First-principles data

* 3C-silver, neutral native Ag interstitial, 27-atom supercell, referenced to the pure elements: EAM (force field) energy of formation 4.3 eV
* O3-ScNaO2, Mg at the Sc position, substituted fraction x = 1/7: DFT-LDA (remark: doubtful) net spin magnetic moment per cell 0.382 μB, maximum spin magnetic moment on a single atom 0.027 μB
* orthorhombic ditungsten carbide, neutral native W interstitial, 24-atom supercell: r2SCAN meta-GGA D(E) averaged from about 0.4 eV below to about 0.4 eV above E_F 0.424 states/eV per atom
* Mo3TaS8 (space group No. 25): GFN1-xTB (tight binding) D(E) averaged from about 0.4 eV below to about 0.4 eV above E_F 0.296 states/eV per atom
* Zr3HfO8 (space group No. 121), neutral native Zr interstitial, 24-atom supercell, referenced to the pure elements: DFT (PBE) (remark: doubtful: it includes the strain energy of another functional's geometry) energy of formation 3.8 eV
* (11-20)-oriented Li2ClBr surface (space group No. 156), slab thickness = 4.0 Å: DFT (PBEsol) E_surf 0.2 J/m²
* GaAl5Sb6 (space group Pmm2): LAK (remark: doubtful: it includes the strain energy of another functional's geometry) formation energy from the elements -0.2 eV atom⁻¹
* (010)-oriented marcasite-type copper diselenide surface, slab thickness = 12.5 Å: PET-MAD-S 1.6 (machine-learned potential) E_surf 0.3 J/m²
* L10 NiCu (space group P4/mmm), (110) surface, 10.5 Å film: MACE-MPA-0 (machine-learned potential) E_surf 1.9 J/m²
* Bi2Se2Te, neutral Se-on-Te antisite in a sheet, 35-atom supercell: DFT (PBEsol) VBM depth below vacuum 5.9 eV
* thortveitite (scandium disilicate) (space group No. 12), (110) surface plane, slab thickness = 10.1 Å: r2SCAN meta-GGA (remark: doubtful: it includes the strain energy of another functional's geometry) E_surf 1.0 J/m²
* AuInO2 (space group R-3m), neutral O vacancy, 28-atom cell: r2SCAN meta-GGA D(E) averaged from about 0.4 eV below to about 0.4 eV above E_F 0.006 states/eV per atom